| formula | symmetry | theory | result |
|---|---|---|---|
| Ti2VMo6 | C2/m | DFT-r2SCAN | 46 component of the elastic stiffness tensor in Voigt notation 24.7 GPa |
| Na7O2Br3 | #139 | DFT-HSE06 | calculated band-gap energy 3.4 eV |
| Sr2LaCu6 | P6/mmm | DFT-r2SCAN | electronic DOS at the Fermi energy 0.62 per eV per atom |
| HgPbSrO2Cl2 | #8 | DFT-r2SCAN | density of states effective mass for electrons 0.81 m0; effective DOS N_c (T = 300 K) 1.8e+19 per cm³; energy separation between the two lowest conduction bands 0.84 eV; valence-band hole effective mass 2.2 m0; m*_DOS,h 3.2 m0; hole effective density of states (Nv) at 300 K 1.4e+20 per cm³ |
| In2RhGd | #63 | DFT-r2SCAN | gadolinium site moment 7.10 Bohr magnetons; rhodium site moment -0.07 Bohr magnetons |
| Ac2GeAt2 | R-3m | r2SCAN+rVV10 | basal-plane hole effective mass 0.60 m0; hole effective mass along c 12 m0 |
| Sc2Y3S7 | #8 | DFT-r2SCAN | Drude plasma energy ħΩ_p 2.09 eV; root mean square (RMS) electron velocity on the Fermi surface 5.31 ×10⁵ m/s; ρ·λ 61.5 ×10⁻¹⁶ Ω m²; ω_p,min 0.79 eV; max. plasma freq. 3.23 eV; ρ × λ (best axis) 26.7 ×10⁻¹⁶ Ω m² |
| CaIn | I4/mmm | DFT-r2SCAN | CIE L* 81; CIELAB red-green coordinate a* 2; b* value 2; C*_ab 2 |